First-principles data

PBEsol+U predicts that MgCd2Nd (Fm-3m, No. 225) has an energy of mixing from Mg3Nd and Cd3Nd in the Fm-3m structure of -70.00 meV/atom. DFT (LDA) predicts that Hg2SnGeAs4 (I-4, No. 82) has a computed band gap of 0.00 eV. DFT-PBEsol gives Zn4P2IBr (I-4) a volume of 24.0 Å³/atom. DFT-r2SCAN predicts that PtCuNi2 (P4/mmm, No. 123) has a net magnetic moment of 0.41 μB/atom. HISS predicts that Ga2NP (R3m) has a volume of 15.3 Å³/atom. TASK gives PbHg3TeSe3 (Cm) (on the lattice of CdHg3TeSe3) a computed smallest direct gap of 1.645 eV. HSE06+D3(BJ) gives 2H-tantalum diselenide (under uniaxial strain of +0.8% in the [1-100] direction) a computed band gap of 0.00 eV. Measurements on unstrained TaSe2 (2H, P63/mmc) find a band gap of 0 eV (a metal, no gap). DFT-HSE06 predicts that BeZnGe2Sb3P (P1) has a computed band gap of 0.69 eV.